DFT results

Calculations on C10H24As2O4 (space group C2/m, no. 12) with HSE06+D3(BJ) (remark: doubtful: it includes the strain energy of another functional's geometry) yield a formation energy per atom of -0.26 eV atom⁻¹.